DFT results

Compound, Symmetry, System, experimental value, Theory, Work function Φ [eV]
tetragonal yttrium indium telluride (Y5InTe4), "I4/m, tetragonal", "(001) surface plane, 9.1-Å-thick slab", -, DFT (r2SCAN), 3.14
Co2ZnSi, -, "(110) film, about 11 Å thick (on the ordered crystal's own axes), with Ir for the outermost Co", -, DFT (PBEsol), 4.96
tetragonal LaRuIrGa2 intermetallic, "I-4m2, tetragonal", "(100) surface plane, 6.5-Å-thick slab", -, vdW-DF-cx, 3.84
tetragonal Ni4Zn intermetallic, "I4/m, tetragonal", "(110) surface plane, 11.7-Å-thick slab", -, DFT (PBEsol), 4.61
orthorhombic Cu2Zn3 intermetallic, "Fdd2, orthorhombic", "(100) surface plane, 4.3-Å-thick slab", -, optB88-vdW, 4.40
tetragonal molybdenum cobalt nickel silicide (MoCoNi2Si5), "I-4m2, tetragonal", "(100) surface plane, 5.6-Å-thick slab", -, DFT (LDA), 4.86
orthorhombic titanium palladium phosphide (TiPdP), "Pnma, orthorhombic", "(001) surface plane, 10.9-Å-thick slab", -, MS-B86bl, 3.67
hcp Ca(0001) surface, -, 16.0-Å-thick slab, Ca (Fm-3m): work function 2.87 eV (photoelectric), DFT (r2SCAN), 3.10
tetragonal SiTeV, "P4/nmm, tetragonal", "nanosheet, layer count 3", -, WC, 4.51
LaYAgAl, F-43m, "(110) surface, 10.4 Å film", -, hybrid DFT (HSE06), 3.20
monoclinic TiNb10 intermetallic, "C2/m, monoclinic", "(001) surface plane, 18.5-Å-thick slab", -, hybrid DFT (HSE06), 3.65
CaNi3Sb2, C2/m, "(100) surface, 21.3 Å film", -, DFT (PBEsol), 4.07
tetragonal V2MoAu intermetallic, "P4/mmm, tetragonal", "(110) surface plane, 6.6-Å-thick slab", -, DFT (PBEsol), 4.71
tetragonal Ta3Mo2Fe intermetallic, "P4/mmm, tetragonal", "(110) surface plane, 8.9-Å-thick slab", -, DFT (PBEsol), 4.69
Pt4Pd5Zn4 intermetallic, -, "(110) slab, around 14 Å in thickness, indices relative to the ordered structure's axes", -, optB88-vdW, 4.99
tetragonal BCoNSc(100) surface, "P4/nmm, tetragonal", 9.9-Å-thick slab, -, vdW-DF3-opt2, 4.33